Formula & Space group & Theory & Volumetric mass density [g cm⁻³] & Signed distance to the hull of all other phases (positive above) [meV per atom] & E_coh [eV atom⁻¹] & Density of states at the Fermi energy [per eV per atom] \\
\hline
CdGe₃Te₄ & No. 6 & r2SCAN+rVV10 & 6.42 & 58 & 3.06 & 0.06 \\